Computed values

HSE06-D3(BJ)//r²SCAN+rVV10 predicts that the reaction O-Y(MeCp)2* + H2O → O-Y(MeCp)(OH)* + MeCpH (co-reactant's ligand exchange; following O-H* + Y(MeCp)3 → O-Y(MeCp)2* + MeCpH; the grafted Y is bonded to one O and one OH of the surface) on α-cristobalite SiO2(101) with 4.9 single silanols per nm² (1.63 nm² cell) (remark: r2SCAN+rVV10 missed its lab check on barriers) has an intrinsic activation energy (adsorbed state to transition state) of 0.97 eV, an E(TS) − E(separated reactants) of -0.03 eV and a reverse activation barrier E_a,r with respect to the adsorbed products of 0.36 eV.